{"formula": "YScV₂Si₄S₄", "sg": "I4mm, tetragonal", "xc": "SevenNet-0 (machine-learned potential)", "cell volume per atom [Å³ per atom]": 17}
{"formula": "ThReB₄", "sg": "Cmmm, orthorhombic", "case": "(010)-oriented surface, 9.5 Å slab", "xc": "GGA-PBEsol", "workfunction [eV]": 3.2}